First-principles data

Calculations on AlCuGa [#129] with DFT-LDA (remark: doubtful: it includes the strain energy of another functional's geometry) yield an energy difference ΔE with respect to the F-43m phase of 12.67 meV per atom.

With PET-OMat-S (machine-learned potential), we obtain for ZnAl4Sb4S [R3m] (+1.12% shear strain between [0001] and [1-100]) a softest optical mode frequency at q = 0 (negative if unstable) of 36.01 cm⁻¹.

Calculations on Mo$_2$N$_4$TiZr [#47] with SevenNet-l3i5 (machine-learned potential) yield a softest optical mode frequency at q = 0 (negative if unstable) of -282.6 cm⁻¹.

Calculations on MnO$_4$Sn$_2$ [#135] with GGA-PBEsol (remark: not the ground state) yield a volume per atom of 14.2 A^3/atom.